We ran r2SCAN, with faces that a learned potential relaxed and DFT didn't on t-barium tetrafluorostannate and found that its formation energy of a 5 nm nanoparticle from MLIP-relaxed slabs (no DFT relaxation) is -3.300 eV/atom.

When NbO₂ (niobium dioxide) (I4₁/a, No. 88) is calculated with r2SCAN, with faces that a learned potential relaxed and DFT didn't, the formation energy of a 5 nm nanoparticle from MLIP-relaxed slabs (no DFT relaxation) is -2.652 eV/atom.

When SrSc2Sb (Cmcm) is calculated with r2SCAN+rVV10, with faces that a learned potential relaxed and DFT didn't, the formation energy of a 5 nm nanoparticle from MLIP-relaxed slabs (no DFT relaxation) is -0.551 eV/atom.

When GdO(OH) (gadolinium oxyhydroxide) (P2₁/m, No. 11) is calculated with r2SCAN, with faces that a learned potential relaxed and DFT didn't, the formation energy of a 5 nm nanoparticle from MLIP-relaxed slabs (no DFT relaxation) is -2.710 eV/atom.

When Na₂Eu₂Ir (P-3m1, No. 164) (face: (0 0 1)) is calculated with r2SCAN+rVV10, with faces that a learned potential relaxed and DFT didn't, the formation energy of a 5 nm nanoparticle from MLIP-relaxed slabs (no DFT relaxation) is -0.012 eV/atom.

We ran r2SCAN+rVV10, with faces that a learned potential relaxed and DFT didn't on LaScSb (I4/mmm, No. 139) and found that its formation energy of a 5 nm nanoparticle from MLIP-relaxed slabs (no DFT relaxation) is -0.798 eV/atom.

When EuIr₂B₂ (I4/mmm, No. 139) (face: (0 0 1)) is calculated with PBE, with faces that a learned potential relaxed and DFT didn't, the formation energy of a 5 nm nanoparticle from MLIP-relaxed slabs (no DFT relaxation) is -0.369 eV/atom.

We ran r2SCAN, with faces that a learned potential relaxed and DFT didn't on Sm₂O₃ (samarium oxide) (Cmc2₁, No. 36) and found that its formation energy of a 5 nm nanoparticle from MLIP-relaxed slabs (no DFT relaxation) is -3.542 eV/atom.

We ran r2SCAN, with faces that a learned potential relaxed and DFT didn't on NdNiSb2 (P4/nmm) (face: (0 0 1)) and found that its formation energy of a 5 nm nanoparticle from MLIP-relaxed slabs (no DFT relaxation) is -0.604 eV/atom.